Computed values

crystal, symmetry, system, method, remark, result
"Cu transport along the coincidence interface of Rh(111) with α-Al2O3(0001), Al-terminated", -, "coincidence-site match of 3:1 surface cells, θ = 30°, Al2O3 strain -2.2%, -2.2%", r2SCAN, this method missed its lab check; an idealized interface; the cell's two interfaces act on each other across the thin layer, "activation energy for diffusion along [-101] (including any defect formation energy) 2.44 eV; activation energy for diffusion along [1-21] (including any defect formation energy) 2.44 eV; activation energy in the easiest direction minus the bulk value -1.00 eV; effective boundary activation energy with segregation, Q_gb + E_seg, minus the bulk activation energy (lowest-Q direction) -1.24 eV"
amorphous In-Ga-O with In:Ga = 2:1, -, "O atom (bonded to 4 In; 3.81 Å from the defect) at an O vacancy (charge 0; the missing O was bonded to 2 In and 1 Ga; nearest metals Ga at 1.6 Å, In at 2.0 Å, In at 2.6 Å, In at 3.1 Å and In at 3.4 Å)", r2SCAN, not checked against measurements; a learned potential made the glass; with the core hole its sign may differ, "ΔE_B(O 1s, initial state) with respect to the pristine-film O average 0.03 eV; defect-induced initial-state shift in the O 1s binding energy of the same atom -0.03 eV"
"SiO2(101) (α-cristobalite, 4.9 single silanols/nm²)", -, "band of the O-H stretch of weakly hydrogen-bonded OH bonded to Si (the 3rd highest in wavenumber of 3 such; one mode per cell) at the reacting site after the step Zr-O-H* + HfCl4 → Zr-O-HfCl3* + HCl (earlier: ZrCl4 binds at O-H and loses Cl as HCl, then H2O replaces the grafted group's Cl with OH, releasing HCl (three times)), cell covering 1.6 square nanometres", PBEsol, such values missed their lab check in r2SCAN+rVV10; the product may have lower forms, harmonic normal-mode frequency 3392 1/cm
hexagonal Ru, P6_3/mmc, "random distribution of V on the Ru sublattice, defect-to-lattice-site ratio 12.0:100", PBEsol, -, typical V–V nearest-neighbor distance 2.72 angstrom; typical shortest V–Ru distance for each V atom 2.57 angstrom; typical Ru–Ru nearest-neighbor distance 2.61 angstrom
CH2CHCHCH2 adsorbed on Ir(100), -, -, detailed balance with unit sticking on optB88-vdW//rev-vdW-DF2, the same calculation in rev-vdW-DF2 missed its lab check on binding energies, log10 of the desorption rate constant in s⁻¹ at 200 °C -12.3; log10 of the desorption rate constant in s⁻¹ at 300 °C -7.0; log10 of the desorption rate constant in s⁻¹ at 400 °C -3.2
Si(111) terminated with 1 ML F (one per top Si atom) and carrying an extra 5.2 F/nm², -, "reaction HF(g) → F(surface) + 1/2 H2(g), simulation cell with a 1.15 nm² cross-section parallel to the surface", rev-vdW-DF2//r2SCAN+rVV10, "r2SCAN+rVV10 missed its lab check on metals; a rebuilt layer, which a real surface needn't reach", mean ΔE_rxn from zero up to this coverage -1.00 eV
isolated Mg adatom on H-terminated Ge(100)-(2×1) (one H per dimer atom), -, -, rev-vdW-DF2, the same calculation in r2SCAN+rVV10 missed its lab check on metal adatoms, adatom binding energy relative to the free atom (negative = bound) -0.328 eV
"Zn+Sn co-substituted rocksalt GaN (cation-site fractions: 4.17% Zn, 4.17% Sn)", -, "0 GPa, Ga44Zn2Sn2N48 quasirandom supercell, single configuration", HSE06 on r2SCAN+rVV10 geometries, not checked against measurements, ΔE_v relative to wurtzite (anion alignment) 0.14 eV; ΔE_c relative to wurtzite (anion-aligned) -1.03 eV
NH2OH + GeH(SiH3)3 reaction yielding Ge(ONH2)(SiH3)3 + H2 in water, -, "un-ionized molecules at 1 M in pure water, without explicit solvation", r2SCAN-D4/SMD//B3LYP-D4, checked against only a few measurements, G(products) − G(reactants) at 25 °C 15.1 kJ/mol
amorphous In-Ga-Zn oxide (In:Ga:Zn = 1:1:2), -, "Ga atom (bonded to 5 O; to 4 O without the defect; 3.52 Å from the defect) at an O vacancy with one H 4.8 Å away (charge -1; as H on metal; the missing O was bonded to 1 In and 2 Zn; the metals nearest to the vacant site are In at 1.4 Å, Zn at 2.0 Å, Zn at 2.5 Å, Zn at 3.1 Å and Zn at 3.3 Å)", r2SCAN, "not checked against measurements; a learned potential made the glass; metals trap two of the electrons, and in HSE06 such forms are almost never as stable as charge +1; without the cell's charged background, about 0.2 eV higher per unit of positive charge; with the core hole its sign may differ", "ΔE_B(Ga 1s, initial state) with respect to the pristine-film Ga average -0.47 eV; defect-induced initial-state shift in the Ga 1s binding energy of the same atom -0.45 eV"
4H-SiC, -, "magnesium–fluorine defect pair (Mg_Si–F_i), 4H polytype, charge +1, C1 but nearly Cs symmetry, local vibrational mode: the 3rd highest of 5, mostly of atoms other than the defect's F and Mg, in a phonon gap", HSE06 at r2SCAN's lattice, "its lab check passed, but had no case like this; the ground state's spin is unsure", mode frequency (harmonic) 687 1/cm
"In-Ga-Zn oxide (amorphous, 4:2:3 metal atomic ratio)", -, "O atom (neighbours Ga at 1.93 Å (which has 3 O), Zn at 2.06 Å (5 O), In at 2.11 Å (6 O), In at 2.30 Å (6 O); 3.07 Å from the defect) at an O vacancy (charge 0; the missing O was bonded to 1 In, 1 Ga and 1 Zn; nearest metals Ga at 1.7 Å, Zn at 1.9 Å, In at 2.4 Å, Zn at 3.0 Å and Zn at 3.5 Å), convolved with a 1 eV broadening function, energies calibrated on the observed peak of ZnO", r2SCAN with a full core hole, such values missed their lab check; a learned potential made the glass, O K-edge absorption threshold (taken at a cross-section of 0.25 Mb) 532.02 eV; centroid energy of the O K-edge absorption spectrum between 528 and 548 eV 538.57 eV; energy of the 1st of 2 peaks in the oxygen K-edge X-ray absorption spectrum 533.7 eV; O K-edge XAS peak position (peak 2 of 2) 538.2 eV
polar orthorhombic HfO2, Pca2_1, manganese interstitial defect (Mn_i), DD-RSH-CAM, a lower state may be missing; this method missed its lab check on levels, PL band width W(300 K) for electron capture by the +3 state 0.90 eV
protonolysis reaction Ta(CH3)3Cl2(g) + HCOOH(g) → Ta(HCOO)(CH3)3Cl(g) + HCl(g), -, -, ωB97X-D3(BJ), -, "length of the reacting Ta–Cl bond in the first reactant 2.33 angstrom; BO_Mayer(Ta–Cl) of the reacting bond in reactant 1 1.11; q(Ta) (Hirshfeld, reactant 1) 0.68 e; r(H-O) for the reacting bond of reactant 2 0.97 angstrom; H–O Mayer bond order in the second reactant (reacting bond) 0.95"
reaction Sc(MeCp)3* → Sc(cyclo[C(CH2)CHCHCHCH])(MeCp)2* + H* on Al/Sc-terminated Al3Sc(111) precovered with 6.9 CH3 per nm², -, 2.03 nm² of surface per periodic cell, optB88-vdW//rev-vdW-DF2, "the same calculation in rev-vdW-DF2 missed its lab check on clean surfaces' barriers; the surface itself rearranges; the layer rearranges into a higher form than its reference, and a lower one may exist; it binds differently on the clean surface", "change in apparent activation energy relative to the clean surface, both measured from the gas phase 1.03 eV"
bixbyite In2O3, Ia-3, "Zn on In's site next to interstitial H, on the In site with 6 O neighbours at a mean 2.19 Å, net spin 1 μB at charge +1 and 0 μB at charge 0, in a metastable form at charge 0", r2SCAN, such energies were too low in their lab check, "vertical PL energy, conduction band electron captured by the defect at q = +1 1.02 eV"
amorphous In-Ga-Zn oxide (In:Ga:Zn = 2:1:3), -, "Ga atom (bonded to 4 O; 3.06 Å from the defect) at interstitial H (charge -1; as a hydroxyl; nearest metals Zn at 2.3 Å, Zn at 2.4 Å, Zn at 2.5 Å, Zn at 2.6 Å and In at 2.8 Å)", LAK on r2SCAN geometries, "such values missed their lab check; a learned potential made the glass; metals trap two of the electrons, and in HSE06 such forms are almost never as stable as charge +1; includes a lasting rearrangement of the glass", C_Q(⁷¹Ga) 13.7 MHz
pristine (110) face of RuAl, -, "ordered monolayer of the carboxylic acid C11H5F17O2 (R-COOH → RCOO* + ½ H2, R = 1H,1H,2H,2H-perfluorodecyl), packing density 3.19 molecules/nm², 2 per supercell", rev-vdW-DF2, this kind of calculation missed its lab check; r2SCAN+rVV10's magnetism here may be an artefact; such tilts were far too large, average tail tilt angle from the surface normal 36 deg
SiBr3N(CH3)2 adsorbed on Mo/Si-terminated tetragonal MoSi2(110), -, -, detailed balance with unit sticking on r2SCAN+rVV10//rev-vdW-DF2, the same calculation in rev-vdW-DF2 missed its lab check on binding energies; an adsorbate has partly split, log10 of the desorption rate constant in s⁻¹ at 200 °C -4.5; log10 of the desorption rate constant in s⁻¹ at 300 °C -0.8; log10 of the desorption rate constant in s⁻¹ at 400 °C 1.9
hexagonal MoP, P-6m2, "freestanding 3.02-nm-thick (0001)-oriented thin film, 19 atomic layers, Mo-terminated on both sides, ordered N adlayer of 5.5 atoms/nm² on the top surface, T = 300 K, transport along [1-100]", PBEsol on rescaled r2SCAN geometries, not checked against measurements, ballistic Landauer conductance per width 20.7 G₀/nm; Sharvin conductance per unit cross section G_Sh/A 0.534 ×10¹⁵ S/m²; Sharvin conductance per unit area relative to the bulk value 0.861; ratio of electrical conductivity to that of the bulk for a common constant relaxation time 0.561; ballistic conductance relative to the clean film along the same crystal direction 0.850
"two-layer MoSSe stack with atomic planes S, Mo, Se, Se, Mo, S from bottom to top, under interlayer sliding from AbA BcB into AbA CaC stacking", -, "P_⊥ = 8 GPa, sites bottom → top, anions uppercase", rev-vdW-DF2, not checked against measurements; sensitive to the choice of valence shells, shear domain wall energy (Frenkel-Kontorova model) 1.797 eV/nm; tensile domain wall energy (Frenkel-Kontorova model) 2.884 eV/nm; width of a tensile domain wall in the Frenkel–Kontorova model 3.14 nm
beta-Si3N4, P63/m, "interstitial Ir, charge -2, spin 1/2, about C3h symmetry, nucleus: Si with 4 N at 1.72 to 1.74 Å, 6.05 Å from the atom with the most spin, mean of 6 alike", HSE06, this charge is never the stable one, atomic spin population (Voronoi partitioning) 0.000 electrons
"In-Ga-Zn oxide (amorphous, 1:2:1 metal atomic ratio)", -, "Zn atom (bonded to 4 O; 2.96 Å from the defect) at interstitial H (charge -1; as H on metal; nearest metals Ga at 1.6 Å, Ga at 2.7 Å, Zn at 2.7 Å, Zn at 3.0 Å and Zn at 3.3 Å)", HSE06 on r2SCAN geometries, such values missed their lab check; a learned potential made the glass; usually not the lowest form at this charge, ⁶⁷Zn NMR quadrupolar coupling parameter C_Q 19.0 MHz
hexagonal NbSi2, P6_222, "isolated [0001] nanowire with a diameter of 0.48 nm, made, modeled as a periodic Nb3Si5 cell of 8 atoms", PBEsol on rescaled r2SCAN geometries, not checked against measurements; partly reconstructed from the ideal cut, energy per atom relative to the bulk crystal at 0 K (excess atoms referenced to Nb metal) 1.710 eV per atom; excess energy per unit nominal surface area at 0 K with metallic niobium as the reference for surplus atoms 2.24 J/m2